Calculated properties

KLi2PS4 (space group I-42m) by r²SCAN -> field gradient Vzz (K) 0.187 ×10²¹ V/m², field gradient's asymmetry (K) 0.00, quadrupole coupling size (K) 0.272 MHz, highest NQR line (K) 0.136 MHz, field gradient Vzz (Li) 0.138 ×10²¹ V/m², field gradient's asymmetry (Li) 0.00